bare Pt(111) substrate, ordered monolayer of the carboxylic acid C13H10O2 (R-COOH → RCOO* + ½ H2, R = biphenyl-4-yl), 5 molecules per nm², 2 per cell by rev-vdW-DF2 (remark: this kind of calculation missed its lab check) => z_max(molecules) − z_max(uncoated surface), excluding H atoms 11.2 angstrom
bare ZrN(100), ordered monolayer of the phosphonic acid C6H7O3P (R-PO(OH)2 → RPO3H* + ½ H2, R = phenyl), 4.77 molecules per nm², 2 per cell by rev-vdW-DF2 (remark: this kind of calculation missed its lab check) => z_max(molecules) − z_max(uncoated surface), excluding H atoms 7.0 angstrom
bare Co(0001) substrate, ordered monolayer of the amine C10H6F17N (R-NH2 → RNH2*, R = 1H,1H,2H,2H-perfluorodecyl), 3.17 molecules per nm², 1 per cell by rev-vdW-DF2 (remark: this kind of calculation missed its lab check) => z_max(molecules) − z_max(uncoated surface), excluding H atoms 12.2 angstrom
clean (110) facet of RuAl, ordered monolayer of the phosphonic acid C11H25O4P (R-PO(OH)2 → RPO3H* + ½ H2, R = 11-hydroxyundecyl), 3.99 molecules per nm², 1 per cell by rev-vdW-DF2 (remark: this kind of calculation missed its lab check; r2SCAN+rVV10's magnetism here may be an artefact) => z_max(molecules) − z_max(uncoated surface), excluding H atoms 13.4 angstrom
clean (100) facet of MgO, ordered monolayer of the carboxylic acid C5H10O2 (R-COOH → RCOO* + H*, R = butyl, H* on a surface anion), 3.79 molecules per nm², 1 per cell by rev-vdW-DF2 (remark: this kind of calculation missed its lab check) => z_max(molecules) − z_max(uncoated surface), excluding H atoms 5.6 angstrom
bare Au(111), ordered monolayer of the alkyne C12H5F17 (R-C≡CH → RCC* + ½ H2, R = 1H,1H,2H,2H-perfluorodecyl), 2.75 molecules per nm², 1 per cell by rev-vdW-DF2 (remark: this kind of calculation missed its lab check; without the herringbone reconstruction) => z_max(molecules) − z_max(uncoated surface), excluding H atoms 11.9 angstrom
bare Nb(110) substrate, ordered monolayer of the thiol C4H10S (R-SH → RS* + ½ H2, R = butyl), 5.21 molecules per nm², 2 per cell by rev-vdW-DF2 (remark: this kind of calculation missed its lab check) => z_max(molecules) − z_max(uncoated surface), excluding H atoms 6.5 angstrom
bare Mo(110) substrate, ordered monolayer of the phosphonic acid C7H9O3P (R-PO(OH)2 → RPO3H* + ½ H2, R = benzyl), 4.09 molecules per nm², 2 per cell by rev-vdW-DF2 (remark: this kind of calculation missed its lab check) => z_max(molecules) − z_max(uncoated surface), excluding H atoms 7.5 angstrom
bare rutile GeO2(110), ordered monolayer of the carboxylic acid C5H10O2 (R-COOH → RCOO* + H*, R = butyl, H* on a surface anion), 3.74 molecules per nm², 2 per cell by rev-vdW-DF2 (remark: this kind of calculation missed its lab check; sensitive to the slab's thickness) => z_max(molecules) − z_max(uncoated surface), excluding H atoms 4.8 angstrom
bare TiN(100), ordered monolayer of the sulfonic acid C4H10O3S (R-SO3H → RSO3* + ½ H2, R = butyl), 3.2 molecules per nm², 2 per cell by rev-vdW-DF2 (remark: this kind of calculation missed its lab check) => z_max(molecules) − z_max(uncoated surface), excluding H atoms 6.1 angstrom
bare Ir(111), ordered monolayer of the alkyne C20H38 (R-C≡CH → RCC* + ½ H2, R = octadecyl), 4.49 molecules per nm², 2 per cell by rev-vdW-DF2 (remark: this kind of calculation missed its lab check) => z_max(molecules) − z_max(uncoated surface), excluding H atoms 20.1 angstrom
clean monoclinic ZrO2(001), ordered monolayer of the thiol C4H10S (R-SH → RS* + H*, R = butyl, H* on a surface anion), 3.73 molecules per nm², 1 per cell by rev-vdW-DF2 (remark: this kind of calculation missed its lab check) => z_max(molecules) − z_max(uncoated surface), excluding H atoms 4.7 angstrom
bare α-Al2O3(1-102), ordered monolayer of the sulfonic acid C18H38O3S (R-SO3H → RSO3* + H*, R = octadecyl, H* on a surface anion), 4.11 molecules per nm², 1 per cell by rev-vdW-DF2 (remark: this kind of calculation missed its lab check) => z_max(molecules) − z_max(uncoated surface), excluding H atoms 18.5 angstrom
bare rutile SnO2(110), ordered monolayer of the phosphonic acid C12H11O3P (R-PO(OH)2 → RPO3H* + H*, R = biphenyl-4-yl, H* on a surface anion), 4.66 molecules per nm², 2 per cell by rev-vdW-DF2 (remark: this kind of calculation missed its lab check; sensitive to the slab's thickness; not every molecule is bonded to the surface; protons moved, so the layer isn't quite the equation's product) => z_max(molecules) − z_max(uncoated surface), excluding H atoms 10.7 angstrom
bare Ti(0001) substrate, ordered monolayer of the phosphonic acid C8H19O3P (R-PO(OH)2 → RPO3H* + ½ H2, R = octyl), 4.49 molecules per nm², 1 per cell by rev-vdW-DF2 (remark: this kind of calculation missed its lab check; r2SCAN+rVV10's magnetism here may be an artefact; without spin, though the layer may be magnetic) => z_max(molecules) − z_max(uncoated surface), excluding H atoms 11.3 angstrom
bare W(110) substrate, ordered monolayer of the thiol C18H38S (R-SH → RS* + ½ H2, R = octadecyl), 4.04 molecules per nm², 2 per cell by rev-vdW-DF2 (remark: this kind of calculation missed its lab check) => z_max(molecules) − z_max(uncoated surface), excluding H atoms 18.6 angstrom
bare anatase TiO2(101), ordered monolayer of the thiol C6H5F9S (R-SH → RS* + H*, R = 1H,1H,2H,2H-perfluorohexyl, H* on a surface anion), 2.58 molecules per nm², 1 per cell by rev-vdW-DF2 (remark: this kind of calculation missed its lab check; protons moved, so the layer isn't quite the equation's product) => z_max(molecules) − z_max(uncoated surface), excluding H atoms 7.0 angstrom
bare wurtzite ZnO(10-10), ordered monolayer of the thiol C6H5F9S (R-SH → RS* + H*, R = 1H,1H,2H,2H-perfluorohexyl, H* on a surface anion), 1.99 molecules per nm², 1 per cell by rev-vdW-DF2 (remark: this kind of calculation missed its lab check) => z_max(molecules) − z_max(uncoated surface), excluding H atoms 5.3 angstrom
bare Rh(111), ordered monolayer of the alkyne C8H6 (R-C≡CH → RCC* + ½ H2, R = phenyl), 4.02 molecules per nm², 2 per cell by rev-vdW-DF2 (remark: this kind of calculation missed its lab check) => z_max(molecules) − z_max(uncoated surface), excluding H atoms 5.8 angstrom
bare Cu(110) substrate, ordered monolayer of the thiol C6H6S (R-SH → RS* + ½ H2, R = phenyl), 3.72 molecules per nm², 1 per cell by rev-vdW-DF2 (remark: this kind of calculation missed its lab check; without the metal adatoms that real thiolates bind) => z_max(molecules) − z_max(uncoated surface), excluding H atoms 4.7 angstrom
4H-SiC(0001), with one OH on each top Si atom, ordered monolayer of the aminosilane C15H33NSi (O-H* + R-SiMe2(NMe2) → O-SiMe2R* + HNMe2, R = undec-10-enyl), 2.04 molecules per nm², 1 per cell by rev-vdW-DF2 (remark: this kind of calculation missed its lab check; on the hexagonally stacked one of this polytype's two terraces; the reference surface relaxed to a lower form) => z_max(molecules) − z_max(uncoated surface), excluding H atoms 8.0 angstrom
bare Ta(110) substrate, ordered monolayer of the thiol C18H38S (R-SH → RS* + ½ H2, R = octadecyl), 5.21 molecules per nm², 2 per cell by rev-vdW-DF2 (remark: this kind of calculation missed its lab check) => z_max(molecules) − z_max(uncoated surface), excluding H atoms 22.2 angstrom
bare Ni(111) substrate, ordered monolayer of the thiol C11H22S (R-SH → RS* + ½ H2, R = undec-10-enyl), 4.81 molecules per nm², 1 per cell by rev-vdW-DF2 (remark: this kind of calculation missed its lab check) => z_max(molecules) − z_max(uncoated surface), excluding H atoms 13.3 angstrom
bare Re(0001) substrate, ordered monolayer of the phosphonic acid C8H19O3P (R-PO(OH)2 → RPO3H* + ½ H2, R = octyl), 4.36 molecules per nm², 2 per cell by rev-vdW-DF2 (remark: this kind of calculation missed its lab check) => z_max(molecules) − z_max(uncoated surface), excluding H atoms 10.9 angstrom